Q: What does ωB97X-D3(BJ) give for gaseous SbH2F (name: fluorodihydridoantimony)?
A: The center-to-ligand Sb-H separation is 1.707 Å, the antimony–fluorine distance is 1.922 Å, the F–Sb–H angle is 94 degrees and the H–Sb–H angle is 91 degrees.

Q: What does PBE0-D3(BJ) give for gaseous SbH2(iPr)?
A: The central-atom-to-ligand Sb-H distance is 1.713 Å, the central-atom-to-ligand Sb-C distance is 2.183 Å, the intrinsic atomic orbital charge on the central Sb is 0.38 e and the Bader charge of the central Sb atom is 0.96 e.

Q: What does ωB97X-D3(BJ) give for gaseous SbH2I⁻ (doublet, anion of: dihydridoiodoantimony)?
A: The center-to-ligand Sb-H separation is 1.705 Å, the antimony–iodine distance is 3.282 Å, the H–Sb–H angle is 92 degrees and the H–Sb–I angle is 87 degrees.